First-principles data

We ran LAK on ordered ZnSnSi0.5Ge0.5O5 (C2) (remark: doubtful) and found that its directionally averaged hole effective mass (harmonic mean) is 1.509 m_e. When Cs2KRhCl6 (Fm-3m) is calculated with r²SCAN+SOC, the directionally averaged hole effective mass (harmonic mean) is 4.703 m_e.